Formula & System & Theory & Remark & Result \\
\hline
cyclo[C(CHC)CCHCHCH]* on Ir(111) & - & rev-vdW-DF2 & - & Bader charge on the adsorbate (net) -0.68 e; ΔWF on adsorption, 1.03 nm² per adsorbate -0.98 eV; ω$_{max}$ of the adsorbate (harmonic) 3077 1/cm \\
BC(ads) on Mo(321) & - & rev-vdW-DF2 & - & Bader charge on the adsorbate (net) -1.38 e; ΔWF on adsorption, 1.11 nm² per adsorbate 0.19 eV; ω$_{max}$ of the adsorbate (harmonic) 1112 1/cm \\
atomic N adsorbed on W(110), with half a layer of O in threefold hollows (2×1) & adsorbate loading of 0.88 per nm² & r²SCAN+rVV10 & a bond of the surface opens & Bader charge on the adsorbate (net, positive for electron loss) -1.30 e; Δφ upon adsorption 0.21 eV; magnitude of the net Hirshfeld spin moment on the adsorbate 0.00 Bohr magnetons \\
TaH2Cp adsorbed on N-terminated ε-TaN(10-11) & - & rev-vdW-DF2 & - & Bader charge on the adsorbate (net) 0.31 e; ΔWF on adsorption, 1.12 nm² per adsorbate -0.47 eV; ω$_{max}$ of the adsorbate (harmonic) 3166 1/cm \\
TiF adsorbed on Si-terminated C54-TiSi2(111) & - & rev-vdW-DF2 & - & Bader charge on the adsorbate (net) 0.77 e; ΔWF on adsorption, 1.36 nm² per adsorbate 0.32 eV; ω$_{max}$ of the adsorbate (harmonic) 678 1/cm \\
Ti(NH)Br4 adsorbed on N/Ti-terminated TiN(100) & - & rev-vdW-DF2 & - & Bader charge on the adsorbate (net) -1.32 e; ΔWF on adsorption, 1.07 nm² per adsorbate 2.16 eV; ω$_{max}$ of the adsorbate (harmonic) 3418 1/cm \\
PF$_{3}$ on Ru(0001) with 3.8 preadsorbed N atoms per nm² & surface cell area 1.59 nm² & rev-vdW-DF2 & - & Bader charge on the adsorbate (net) -0.03 e; work function shift upon adsorption 0.06 eV; ω$_{max}$ of the adsorbate (harmonic) 821 1/cm \\
ZrCp(NMe2)3 adsorbed on hydroxylated monoclinic ZrO2(-111), with 4.5 bridging OH per nm² & coverage 0.75 per nm², intact & r²SCAN+rVV10 & - & Bader charge on the adsorbate (net, positive for electron loss) 0.03 e; VL shift upon adsorption -0.19 eV \\